Simulation summary

Q: What does r²SCAN give for Li1 O4 Tl2 V1 in No. 36?
A: The minimum V–O interatomic distance is 1.71 Å, the minimum Li–O interatomic distance is 1.89 Å and the minimum Tl–O interatomic distance is 2.66 Å.

Q: What does r²SCAN give for Ag1 Au2 Pt1 in No. 123?
A: The minimum Ag–Au interatomic distance is 2.85 Å and the minimum Pt–Au interatomic distance is 2.85 Å.

Task: estimate the r²SCAN result for Li2PmCoH8 in P-3m1.
Answer: minimum Co–H interatomic distance 1.51 Å, minimum Li–H interatomic distance 2.00 Å and minimum Pm–H interatomic distance 2.41 Å

Task: estimate the r2SCAN+U result for Eu3Mn2CmO8 in No. 38.
Answer: minimum Mn–O interatomic distance 1.89 Å, minimum Cm–O interatomic distance 2.27 Å and minimum Eu–O interatomic distance 2.31 Å

Q: What does r2SCAN+rVV10 give for C5H14Cl2N2O3Pt in No. 2?
A: The minimum H–Cl interatomic distance is 2.16 Å and the minimum Pt–Cl interatomic distance is 2.30 Å.

Task: estimate the r2SCAN+rVV10 result for Ag1 Ba1 Bi2 in No. 129.
Answer: minimum Ag–Bi interatomic distance 2.89 Å, smallest bismuth–bismuth separation d_min 3.36 Å and minimum Ba–Bi interatomic distance 3.56 Å

Task: estimate the r²SCAN result for Ni1 O1 S1 Sn1 in No. 2.
Answer: minimum Ni–O interatomic distance 1.98 Å, minimum Sn–O interatomic distance 2.05 Å and minimum Ni–S interatomic distance 2.31 Å

Task: estimate the r²SCAN result for Ba2BiGaO6 in R-3m.
Answer: minimum Ga–O interatomic distance 1.99 Å, minimum Bi–O interatomic distance 2.06 Å and minimum Ba–O interatomic distance 2.88 Å

Task: estimate the r²SCAN result for RaIrF6 in R-3m.
Answer: minimum Ir–F interatomic distance 1.95 Å and minimum Ra–F interatomic distance 2.87 Å

Q: What does r2SCAN+rVV10 give for Cs5 I2 Sb2 in No. 64?
A: The smallest antimony–antimony separation d_min is 2.79 Å, the minimum Cs–I interatomic distance is 3.81 Å and the minimum Cs–Sb interatomic distance is 3.89 Å.

Q: What does r²SCAN give for Ag4 Ba1 Ca2 Mg1 in No. 166?
A: The minimum Mg–Ag interatomic distance is 2.74 Å, the minimum Ca–Ag interatomic distance is 3.03 Å and the minimum Ba–Ag interatomic distance is 3.61 Å.

Task: estimate the r2SCAN+rVV10 result for Ag2 As1 Cl6 Tl1 in No. 146.
Answer: minimum As–Cl interatomic distance 2.42 Å, minimum Ag–Cl interatomic distance 2.61 Å and minimum Tl–Cl interatomic distance 3.11 Å

Q: What does r²SCAN give for Al4 Co1 Y1 in No. 63?
A: The minimum Co–Al interatomic distance is 2.28 Å, the smallest aluminum–aluminum separation d_min is 2.56 Å and the minimum Y–Al interatomic distance is 3.04 Å.

Q: What does r²SCAN give for As1 La5 Pd2 in No. 140?
A: The smallest palladium–palladium separation d_min is 3.09 Å, the minimum La–Pd interatomic distance is 3.10 Å and the minimum La–As interatomic distance is 3.33 Å.

Task: estimate the r2SCAN+rVV10 result for Br9 Cd2 Mg1 Rb3 in No. 164.
Answer: minimum Mg–Br interatomic distance 2.65 Å, minimum Cd–Br interatomic distance 2.73 Å and minimum Rb–Br interatomic distance 3.81 Å

Q: What does r²SCAN give for Fe1 Mn1 Pd4 in No. 65?
A: The minimum Fe–Pd interatomic distance is 2.63 Å and the minimum Mn–Pd interatomic distance is 2.63 Å.

Q: What does r2SCAN+rVV10 give for Ba11 Bi14 Cd8 in No. 12?
A: The minimum Cd–Bi interatomic distance is 2.87 Å, the smallest bismuth–bismuth separation d_min is 3.15 Å and the minimum Ba–Bi interatomic distance is 3.45 Å.

Task: estimate the r²SCAN result for K2Sc2TiS6 in C2/m.
Answer: minimum Ti–S interatomic distance 2.46 Å, minimum Sc–S interatomic distance 2.58 Å and minimum K–S interatomic distance 3.14 Å

Q: What does r²SCAN give for Ag1 Cu1 Rh2 Sc4 in No. 166?
A: The minimum Sc–Cu interatomic distance is 2.76 Å, the minimum Sc–Rh interatomic distance is 2.77 Å and the minimum Sc–Ag interatomic distance is 2.85 Å.

Task: estimate the r²SCAN result for Ag2 Ba1 Ga2 in No. 139.
Answer: smallest gallium–gallium separation d_min 2.55 Å, minimum Ag–Ga interatomic distance 2.71 Å and minimum Ba–Ag interatomic distance 3.47 Å

Task: estimate the r²SCAN result for Cu4 Zn5 in No. 139.
Answer: minimum Cu–Zn interatomic distance 2.55 Å

Q: What does r2SCAN+U give for Cs2 Mo1 O12 U3 in No. 166?
A: The minimum Mo–O interatomic distance is 2.01 Å, the minimum U–O interatomic distance is 2.01 Å and the minimum Cs–O interatomic distance is 3.38 Å.

Q: What does r2SCAN+rVV10 give for SrIn3Bi3 in P21/m?
A: The minimum In–Bi interatomic distance is 3.04 Å, the smallest indium–indium separation d_min is 3.08 Å, the smallest bismuth–bismuth separation d_min is 3.11 Å and the minimum Sr–Bi interatomic distance is 3.45 Å.

Q: What does r2SCAN+rVV10 give for C16H9ClF3N3O2 in No. 7?
A: The minimum H–N interatomic distance is 1.02 Å, the minimum C–H interatomic distance is 1.08 Å, the minimum C–O interatomic distance is 1.23 Å, the minimum C–N interatomic distance is 1.31 Å, the minimum C–F interatomic distance is 1.34 Å and the minimum O–N interatomic distance is 1.36 Å.

Q: What does r²SCAN give for LaRh2Al3 in Cmcm?
A: The minimum Rh–Al interatomic distance is 2.46 Å and the minimum La–Al interatomic distance is 3.17 Å.

Q: What does r²SCAN give for V2Ni3Si in P63/mmc?
A: The minimum Ni–Si interatomic distance is 2.29 Å and the smallest vanadium–vanadium separation d_min is 2.66 Å.

Q: What does r2SCAN+rVV10 give for I1 Sb1 Sr1 Zn1 in No. 166?
A: The minimum Zn–Sb interatomic distance is 2.72 Å and the minimum Sr–I interatomic distance is 3.24 Å.

Q: What does r²SCAN give for NiRh4In5 in P4/mmm?
A: The minimum Ni–In interatomic distance is 2.71 Å and the minimum Rh–In interatomic distance is 2.77 Å.

Task: estimate the r²SCAN result for Si2 Zr1 in No. 62.
Answer: smallest silicon–silicon separation d_min 2.43 Å and minimum Zr–Si interatomic distance 2.75 Å

Task: estimate the r²SCAN result for Ca3TlN in Pm-3m.
Answer: minimum Ca–N interatomic distance 2.46 Å and minimum Ca–Tl interatomic distance 3.48 Å

Task: estimate the r²SCAN result for Ca3Cu2Ga9 in Immm.
Answer: minimum Cu–Ga interatomic distance 2.54 Å, smallest gallium–gallium separation d_min 2.56 Å and minimum Ca–Ga interatomic distance 3.06 Å

Q: What does r²SCAN give for Ga1 Ni4 Ti1 in No. 12?
A: The minimum Ni–Ga interatomic distance is 2.50 Å, the smallest nickel–nickel separation d_min is 2.50 Å and the minimum Ti–Ni interatomic distance is 2.50 Å.